DFT results

We ran GGA-PBEsol on MgLaNS (P4/mmm) and found that its volume is 18.6 Å³ per atom.
We ran HSE on Sc2TiSiC (P4/mmm) (on the lattice of Sc2TiGaC) (remark: without LO-TO splitting) and found that its highest zone-center phonon is 618 cm⁻¹.
When BaCrF₆ (R-3m) ((0001) in-plane biaxial strain of -0.5%) is calculated with r²SCAN, the largest spin moment on one atom is 1.782 μB, the energy relative to the unstrained cell is 0.258 meV/atom and the mean in-plane stress, positive in tension is -0.699 GPa.
When Mg₃NAs (Pm-3m) (lattice parameters set to Mg₃NSb values) is calculated with HSE, the mean distance to the nearest neighbour is 2.349 Å and the mean distance from the As site to its 12 nearest neighbours is 3.067 Å.